bare Cu(111) surface relative to amorphous SiO$_{2}$ with 4.1 OH nm⁻², initial uptake of HfCl4 with no inhibitor, precursor partial pressure 10 Pa
functional: transition-state theory on rev-vdW-DF2//r2SCAN+rVV10 (no better than guessing on published processes)
remark: this method missed its lab check on sticking probabilities; first steps on ideal surfaces, not a film's selectivity; one patch of a glass that a learned potential made; the limits are for a further step that takes 1 s or no time; the slab has a lower form; this approach missed its lab check on selectivity
lower bound on the orders of magnitude by which uptake is faster on Cu(111) than on SiO$_{2}$ at 150 °C: -8.7
lower bound on the orders of magnitude by which uptake is faster on Cu(111) than on SiO$_{2}$ at 250 °C: -9.8
lower bound on the orders of magnitude by which uptake is faster on Cu(111) than on SiO$_{2}$ at 350 °C: -10.1
upper bound on log10 of the uptake-rate ratio, Cu(111) to SiO$_{2}$, at 150 °C: 0.1
upper bound on log10 of the uptake-rate ratio, Cu(111) to SiO$_{2}$, at 250 °C: 0.4
upper bound on log10 of the uptake-rate ratio, Cu(111) to SiO$_{2}$, at 350 °C: 0.9